First-principles data

Q: What does DFT-r2SCAN give for intermetallic Ti3Ru4Ga (space group R-3m, rhombohedral)?
A: The unscreened free-electron (Drude) plasma energy is 3.75 eV, the minimum unscreened plasma energy over polarizations is 3.70 eV, the lowest bulk plasmon energy is 14.30 eV, the solar absorptivity of the opaque material is 45 %, the visible light transmittance of a 10 nm film is 10 % and the hyperbolic window width is 0.00 eV.

Task: estimate the DFT-r2SCAN result for ScFe4As12 (scandium iron arsenide) (space group Im-3, cubic).
Answer: formation enthalpy -0.22 eV per atom

Q: What does DFT-r2SCAN give for intermetallic Sr2Pd2Au (space group Immm, orthorhombic)?
A: The ε2^inter(0.5 eV) is 18, the ε2^inter(0.75 eV) is 20, the ε2^inter(1 eV) is 25, the ε2^inter(1.25 eV) is 21, the ε2^inter(1.5 eV) is 13 and the ε2^inter(2 eV) is 11.

Task: estimate the r²SCAN+rVV10 result for CsErHgS3 (space group Cmcm).
Answer: electron effective mass me* along the c direction 0.31 m₀, electron effective mass along the a axis 0.35 m₀ and electron effective mass along b 0.63 m₀